amorphous InGaZnO4, Ga atom (bonded to 5 O at 1.90 to 2.00 Å), defect-free, quenched sample 2; r2SCAN with semicore states (remark: such values missed their lab check; a learned potential made the glass; the sign means little, as η is near 1); ⁷¹Ga quadrupole coupling constant (C_Q) 10.8 MHz